{"compound": "HfZr5N6", "space_group": "#187", "system": "neutral point defect Zr(Hf), relative to the pure elements, supercell of 48 atoms", "method": "r2SCAN+SOC", "remark": "doubtful: it includes the strain energy of another functional's geometry", "formation energy [eV]": -0.07}
{"compound": "K2SiP2", "space_group": "#72", "system": "point defect Ge(Si), on 1 of 6 sublattice sites", "method": "revTPSS", "calculated widest gap near the Fermi level [eV]": 1.302, "calculated gap between filled and empty levels [eV]": 1.302}